First-principles data

When KTlPdBr4 [Pmmm] is calculated with HSE06, the calculated band-gap energy is 2.01 eV.
When TaIrSe4 [Pmn2_1] is calculated with HSE06, the calculated band-gap energy is 0.71 eV.
We ran HSE06 on TlBaSeBr [R-3m] and found that its calculated band-gap energy is 2.53 eV.
When C17H12ClNO [P-1] is calculated with r2SCAN+rVV10, the calculated band-gap energy is 2.87 eV.
We ran HSE06 on C8H22N8NiO10 [P-1] and found that its calculated band-gap energy is 6.07 eV.
When Sr2BiNbO6 [Pn-3] is calculated with HSE06, the calculated band-gap energy is 3.20 eV.
We ran HSE06 on K3In2As3 [Cmce] and found that its calculated band-gap energy is 1.43 eV.
We ran HSE06 on NaNiGaF6 [P4_2nm] and found that its calculated band-gap energy is 6.46 eV.
We ran HSE06 on RbIrTeO6 [P312] and found that its calculated band-gap energy is 1.66 eV.
We ran HSE06 on Cu3Mn(SeO3)4 [P-1] and found that its calculated band-gap energy is 1.89 eV.
We ran r²SCAN on ZnSnSi2O6 [C2/c] and found that its calculated band-gap energy is 3.61 eV.
We ran r2SCAN+rVV10 on Rb2TlNpBr6 [P2_1/c] and found that its calculated band-gap energy is 1.88 eV.
When CuNi2(PO4)2 [P-1] is calculated with r2SCAN+U, the calculated band-gap energy is 1.89 eV.
We ran HSE06 on CuSbBO5 [C2/c] and found that its calculated band-gap energy is 3.61 eV.
When Zr6Pd7Ga16 [Fm-3m] is calculated with r²SCAN, the calculated band-gap energy is 0.00 eV.
We ran HSE06 on K2Fe(SO4)F3 [Pbcn] and found that its calculated band-gap energy is 4.08 eV.
We ran HSE06 on scheelite-type NH4ReO4 and found that its calculated band-gap energy is 5.73 eV.
We ran HSE06 on Cs3Er2YS6 [C2/m] (remark: 4f levels left out) and found that its calculated band-gap energy is 3.02 eV.
When BaSrAg2S2F2 [P4mm] is calculated with HSE06, the calculated band-gap energy is 2.39 eV.
When InNbTe2 [P-6m2] is calculated with r2SCAN+rVV10, the calculated band-gap energy is 0.00 eV.
We ran r²SCAN on Mg6NiIn2 [P-62m] and found that its calculated band-gap energy is 0.00 eV.
When ZrNb4Mo5 [P4/mmm] is calculated with r²SCAN, the calculated band-gap energy is 0.00 eV.
When MnIn2SeS3 [P1] is calculated with HSE06, the calculated band-gap energy is 2.39 eV.
When K4Ac3BiO8 [R-3m] is calculated with HSE06, the calculated band-gap energy is 4.43 eV.